Simulation summary

r2SCAN meta-GGA gives Mg2HfO4 in #12 a θD from elastic constants of 497.8 K. DFT (PBEsol) gives BeCdZn2Se4 in #160 a θD from elastic constants of 261.9 K. HSE06 hybrid DFT predicts that ZrTaC in #160 has a θD from elastic constants of 289.9 K. r2SCAN meta-GGA gives BaTeF6 in #12 a θD from elastic constants of 198.7 K. PET-MAD-S 1.6 (machine-learned potential) predicts that Ba2BeAs2 in #36 has a θD from elastic constants of 222.5 K. HSE06 hybrid DFT predicts that RhPd2Sn in #123 has a θD from elastic constants of 293.9 K. DFT (PBEsol) gives Sc2MnNbO7 in #8 a θD from elastic constants of 469.5 K. DFT (PBEsol) predicts that ordered Cd0.875Hg0.125S in #156 has a θD from elastic constants of 208.8 K. DFT (PBEsol) predicts that Li2ZnSnTe4 in #121 has a θD from elastic constants of 160.8 K. DFT (PBEsol) predicts that LiBeAs in #186 has a θD from elastic constants of 561.6 K. HSE06 hybrid DFT predicts that MnCuP4 in P2/m has a θD from elastic constants of 537.0 K. HSE06 hybrid DFT predicts that Sc3Sb2Se in #71 has a θD from elastic constants of 340.7 K. DFT (PBEsol) predicts that Sc2SnS4 in #12 has a θD from elastic constants of 333.0 K. DFT (PBEsol) predicts that La2ZnO4 in #139 has a θD from elastic constants of 399.9 K. DFT (PBEsol) gives BaSn3O4 in #190 a θD from elastic constants of 234.0 K. optPBE-vdW predicts that InAl2B2N5 in #44 has a θD from elastic constants of 817.3 K. DFT (PBEsol) predicts that Ba4SbTe2I in #139 has a θD from elastic constants of 166.6 K. DFT (PBEsol) predicts that CsLiTe in #129 has a θD from elastic constants of 152.9 K. HSE06 hybrid DFT predicts that BaCdAsH in P4/nmm has a θD from elastic constants of 239.5 K. DFT (PBEsol) predicts that Be3ZnS3Se in #156 has a θD from elastic constants of 502.6 K. HISS predicts that YScSb2O8 in #119 has a θD from elastic constants of 458.5 K. DFT (PBEsol) gives RuPtGeSi in Pmc21 a θD from elastic constants of 389.4 K. DFT (PBEsol) predicts that ordered Mg0.25Cd0.25Zn0.5O in #121 has a θD from elastic constants of 355.1 K. DFT (PBEsol) gives BaMgS2 in #59 a θD from elastic constants of 303.6 K. DFT (PBEsol) gives CsCuCdS2 in #67 a θD from elastic constants of 158.8 K. DFT (PBEsol) gives V6AlZn in #38 a θD from elastic constants of 423.2 K. DFT (PBEsol) predicts that orthorhombic IrSi has a θD from elastic constants of 377.9 K. HISS predicts that TaNiAl2 in #123 has a θD from elastic constants of 462.4 K. DFT (PBEsol) predicts that BaAg2SnO4 in #23 has a θD from elastic constants of 230.5 K. HSE03 predicts that ordered BaS0.25Se0.75 in #123 has a θD from elastic constants of 221.7 K. DFT (PBEsol) gives Hf3WO8 in #71 a θD from elastic constants of 426.9 K. DFT (PBEsol) gives B3AlP2As2 in #160 a θD from elastic constants of 526.0 K.